Calculated properties

A Hf atom (in Br3Hf; bonded to 3 Br, and to 2 O of the surface) of the adsorbed product of the step O-H* + HfBr4 → O-HfBr3* + HBr on α-cristobalite SiO2(101) with 4.9 single silanols per nm² (coverage 0.61 per nm²) was studied in PBEsol ΔSCF on r2SCAN+rVV10 geometries (remark: not checked against measurements; the product may have lower forms; less sure for a transition metal in a compound), where its Hf 4f7/2 CLS relative to Hf coordinated to 4 Br in an isolated HfBr₄ molecule equals -0.81 eV.